Formula	Space group	Method	min. optical phonon freq. at Γ (imag. as negative) [cm^-1]
FeCo3Pd2	P-3m1	EAM (force field)	55.06
Zr2TiSi2	P4/mbm	PET-OMAD-S (machine-learned potential)	101.5
BiTeSe4	P-1	r²SCAN+D3(BJ)	43.48
RhNi3	Pm-3m	PET-OMat-S (machine-learned potential)	170.4
MnCo5Ga4	P4/mmm	MACE-MPA-0 (machine-learned potential)	80.44
CaCoNiSi2	I-4m2	DFT-PBEsol	195.3
CsGaCl3	P-1	SevenNet-l3i5 (machine-learned potential)	26.65
HfVGa	P4/nmm	DFT-PBEsol	92.95
Sc6Au5Ag	Cmmm	DFT-PBEsol	15.76
Ti2MnTe6	C2/m	rVV10	48.32
Sr2CuSi	R3m	DFT-PBEsol	74.90
V3Ru2Fe2	R-3m	DFT-PBEsol	138.5
YAuCuIn	F-43m	DFT-PBEsol	83.57
Na6MgSn2	C2/m	MACE-MPA-0 (machine-learned potential)	42.38
La2AsTe	R-3m	PET-OMAD-S (machine-learned potential)	89.16
CaY2As2	P4/mbm	PET-OMAD-S (machine-learned potential)	91.82